{"compound": "substitutional Mo on the Ni site at the Σ3 (111)[1-10] symmetric tilt grain boundary of CsCl-type NiAl", "system": "substitutional at a Ni site 2.6 Å from the GB plane, one solute per 0.57 nm²", "method": "r2SCAN meta-GGA", "remark": "not checked against measurements", "solute segregation energy, referenced to a substitutional site in bulk NiAl (negative values favour segregation) [eV]": -0.39}
{"compound": "amorphous Ga2O3", "system": "Ga atom (neighbours O at 1.83, 1.86, 1.86 and 1.87 Å; nearest metal Ga at 3.05 Å; 4.07 Å from the defect) at an O vacancy (charge +1; the missing O was bonded to 3 Ga; nearest metals Ga at 1.7 Å, Ga at 1.9 Å, Ga at 2.4 Å, Ga at 3.3 Å and Ga at 3.6 Å)", "method": "r2SCAN meta-GGA", "remark": "a learned potential made the glass; this form is never the stable one in HSE06", "s-like net spin within the atom's PAW radius [electrons]": 0.005, "p-projected spin density integrated over the atomic PAW sphere [electrons]": 0.004, "d-projected spin population within the atomic PAW sphere [electrons]": 0.001}
{"compound": "gas-phase dissociative ionization e⁻ + HfCpMe → HfCp + CH3⁺ + 2 e⁻", "method": "ωB97M-V//ωB97X-D3(BJ)", "remark": "not checked against measurements; spin-contaminated", "thermochemical threshold E_th(0 K) [eV]": 12.87}
{"compound": "F atom at the [1-210]-axis symmetric tilt grain boundary on the (10-12) plane of hcp Ru", "system": "area per solute atom of 0.69 nm²", "method": "RPBE", "remark": "only its sign in r2SCAN was checked against measurements", "Rice-Wang strengthening energy per solute atom (positive = strengthening, negative = embrittling), solute in its most stable site on either fracture surface [eV]": -4.43}
{"compound": "Na atom dissolved interstitially in amorphous TaN", "system": "optimized from starting points in the largest free-volume pockets, avg. over sites", "method": "PBEsol on r2SCAN geometries", "remark": "the same calculation in r2SCAN missed its lab check; a learned potential made the glass; single hops understate the barrier to diffusion", "lowest barrier for a single hop [eV]": 2.04, "saddle-point energy of the lowest-barrier hop relative to bulk Na [eV]": 2.67}
{"compound": "bixbyite In2O3", "space_group": "Ia-3, #206", "system": "interstitial Cu (Cu_i), in the q = +1 charge state", "method": "r2SCAN meta-GGA", "remark": "rough, as an atom is too loosely held to be harmonic", "longitudinal force constant Φ_L(Cu–O) for the 3 O atoms nearest to Cu [eV/Å²]": 1.6, "bond-stretching force constant k between Cu and its 4th through 6th closest O atoms [eV/Å²]": 0.1, "Cu–In stretching force constant for the nearest In atom [eV/Å²]": 6.4, "radial force constant k_r between Cu and each of the 2nd to 4th closest neighbouring In atoms [eV/Å²]": 4.3}
{"compound": "Si at the Cu/TaN coincidence phase boundary, (111) plane of Cu against the N-terminated (0001) plane of WC-type TaN", "system": "0.66 nm² of interface per solute atom, surface cell ratio 4:3, relative rotation 30°, residual TaN strain -0.6% / -0.6%", "method": "DFT (PBEsol)", "remark": "the same calculation in r2SCAN missed its lab check; an idealized interface, with no sites tried inside the TaN; the fracture surfaces are metastable", "change in Griffith work of interfacial separation per solute atom (Rice-Wang, negative if embrittling), solute on the copper fracture surface [eV]": 0.13}
{"compound": "Ga1 In1 O4 Zn1", "space_group": "P2/m", "system": "technetium atom occupying a gallium lattice site, Ga and Zn ordered in rows, charge +3, spin 1/2, about Cs symmetry, nucleus: Ga with 5 O at 1.84 to 2.09 Å, 3.44 Å from the atom with the most spin, mean of 2 alike", "method": "HSE06 hybrid DFT", "remark": "the isotropic part lacks core polarization", "⁶⁹Ga A-tensor eigenvalue of least magnitude [MHz]": 5.43, "⁶⁹Ga principal hyperfine coupling constant (second largest in magnitude) [MHz]": 5.47, "largest-magnitude principal value of the ⁶⁹Ga hyperfine tensor [MHz]": 7.16}
{"compound": "a-In-Ga-Zn-O (In:Ga:Zn = 1:3:2) containing an O_i defect", "system": "electron chemical potential at the CBM, ½O2 as the reservoir", "method": "HSE06 (relaxed in HSE06)", "remark": "a learned potential made the glass; not checked against measurements, and a related check on crystals missed", "standard deviation of the formation energy over sites, charge state 0 [eV]": 0.20, "standard deviation of the formation energy over sites, charge state -1 [eV]": 0.23, "standard deviation of the formation energy over sites, charge state -2 [eV]": 0.34}
{"compound": "[Fe(NH3)(OH)(H2O)4]²⁺(aq)", "system": "high-spin octahedral, S = 5/2", "method": "B3LYP-D4/C-PCM with no outer waters", "O–H bond length of the H with the most positive partial charge [Å]": 0.972, "zero-point energy [kJ/mol]": 391.5, "number of atoms directly bonded to the iron atom": 6}
{"compound": "RhBe", "space_group": "Pm-3m", "method": "r2SCAN meta-GGA", "a-axis lattice constant [Å]": 2.765, "experiment": "a = 2.739 Å (CsCl type, X-ray diffraction)"}
{"compound": "vacuum-separated HfO2 (110) slab containing 8 cation planes and constructed from the tetragonal structure (space group P42/nmc)", "system": "3.6 x 3.6 x 5.2 Å reference cell for hkl, uncovered surfaces", "method": "HSE06 on r2SCAN+rVV10 geometries", "remark": "not checked against measurements; it may have no barrier to the lower form; only metastable; the k-mesh can miss a band edge", "bulk-referenced electron affinity (average of the two surfaces) [eV]": 2.70}